Simulation summary

isolated neutral Rh–Ba diatomic system, lowest state found, referenced to the free atoms | scalar-relativistic LDA (remark: not checked against measurements) | interaction energy at a separation of 0.8 Å 670.2 eV | interaction energy at a separation of 0.9 Å 420.6 eV | interaction energy at a separation of 1 Å 260.3 eV | interaction energy at a separation of 1.1 Å 159.5 eV | interaction energy at a separation of 1.2 Å 97.00 eV | interaction energy at a separation of 1.3 Å 58.16 eV